First-principles data

Formula	Symmetry	Case	Theory	Remark	Result
gaseous AsBr	-	name: arsenic monobromide	B2GP-PLYP-D3(BJ)//ωB97X-D3(BJ)	not checked against measurements	ionization energy without geometry relaxation 8.77 eV; adiabatic ionization energy (AIE) 8.70 eV; VEA 1.18 eV; adiabatic EA 1.32 eV; E(neutral) − E(anion) at the anion's equilibrium geometry 1.40 eV
CCHCCO* on Ru(101̄1)	-	-	RPBE//rev-vdW-DF2	the same calculation in rev-vdW-DF2 missed its lab check	formation energy (gas-phase references: CH₄, H₂O, H₂) 5.62 eV
TiSi₂ (titanium silicide)	Fddd, orthorhombic	point defect Sn_{Ti}, element-rich limits at μi = μi(pure element) or where a vacancy formation energy reaches zero, other compounds neglected	PBEsol on r²SCAN geometries	not checked against measurements	dissolution energy of Sn from bulk Sn (Ti-rich) 4.62 eV; dissolution energy of Sn from bulk Sn (Si-rich) 2.61 eV
amorphous Si₃N₄ surface with 4.3 NH₂ nm⁻² and 4.3 NH nm⁻²	-	reaction N-H* + RuCpEt(CO)2 → N-RuEt(CO)2* + CpH (RuCpEt(CO)2 = dicarbonyl(cyclopentadienyl)(ethyl)ruthenium) at a full inhibitor layer of acetic acid (bound by AcOH + NH2* → C2H3O2* + NH3; 4.3 per nm²), 1.16 nm² of surface per supercell	r²SCAN+rVV10	one patch of a glass that a learned potential made; the slab has a lower form	dTS(H–C), reacting atoms 1.39 Å; dTS(Ru–N), reacting atoms 2.15 Å; dTS(N–H), reacting atoms 1.39 Å; shortest of the 5 reacting Ru–C distances at the transition state 2.34 Å; longest of the 5 reacting Ru–C distances at the transition state 3.62 Å
amorphous InGaZnO₄ cooled from the melt at 270 K/ps	-	O atom (bonded to 1 In and 3 Zn at 1.97 to 2.15 Å) (the lower in coupling of 2 such), defect-free, melt-quenched sample 1	r²SCAN with semicore states	such values missed their lab check; a learned potential made the glass	nuclear quadrupole coupling constant C_Q of ¹⁷O -1.33 MHz
gas-phase dissociative ionization e⁻ + TiH(NHMe)3 → Ti(NHMe)3 + H⁺ + 2 e⁻	-	-	B2GP-PLYP-D3(BJ)//ωB97X-D3(BJ)	not checked against measurements	thermochemical reaction threshold ΔE(0 K) 16.38 eV
one Ru atom on free-standing graphene with a single C vacancy under 4% biaxial tensile strain	-	-	r²SCAN+rVV10	this method missed its lab check	E_bind at the most favourable binding site, free-atom reference, positive when bound 9.27 eV; transition-state energy for penetration relative to the free atom -7.16 eV; formation energy at the most stable site, referenced to bulk Ru -2.59 eV; transition-state energy of through-layer migration, bulk ruthenium as reference -0.49 eV; ΔE_min (ref. adatom on pristine sheet) -7.31 eV; ETS for penetration vs. adatom on the pristine sheet -5.20 eV
gaseous 1-ethylcyclopentadiene (EtCpH)	-	C atom (bonded to H and 2 C; C-C 1.35 to 1.46 Å; the higher in binding energy of 2 such), free molecule	r²SCAN ΔSCF on r²SCAN+rVV10 geometries	-	C 1s ionization potential (IP, relative to vacuum, aligned to one experimental line) 290.08 eV; carbon 1s core-electron binding energy shift (ΔCEBE) from C bonded to 4 H in gaseous CH₄ -0.77 eV; ΔBE_initial(C 1s) vs. C bonded to 4 H in CH₄(g) 0.39 eV; final-state relaxation contribution to the C 1s chemical shift from carbon bonded to 4 hydrogen atoms in the free CH₄ molecule -1.16 eV